Simulation summary

crystal, case, method, remark, energy of the activated complex relative to the free gas and the bare glass [eV], barrier to reaction from the molecule's energetically most favourable state beside the bond [eV]
amorphous phase of Si4O5N2, "reaction Si-N + HF → Si-F + H-N of one molecule with one Si-N bond, scissile bond of 1.62 Å chosen to give a low-energy transition structure, attacked Si center bearing 3 N and 1 O, departing N 2-fold coordinated by Si with a bond angle of 142°", PBE0-D3(BJ) on r2SCAN+rVV10 geometries, "barely checked against measurements; a learned potential made the glass; probably about 0.2 eV too low, to judge by coupled cluster on molecules; the highest of 3 saddles; the attacked bond doesn't fully break; a higher saddle may lie on the way", -0.06, 0.41